- 15R-SiC, [0001], [11-20] shear strain component = +0.75%: DFT (PBEsol) calculated band gap 1.80 eV [lab value: unstrained SiC (15R, R3m): band gap 3.0 eV (indirect)]
- YInN2 (Cm): HSE06@PBE calculated band gap 2.20 eV
- Zn3GeO4 (R3m, #160): vdW-DF calculated band gap 0.44 eV
- LuLiCs2Cl6 (R-3m, #166), +2.4% [11-20] uniaxial strain: HSE06@PBE calculated band gap 6.80 eV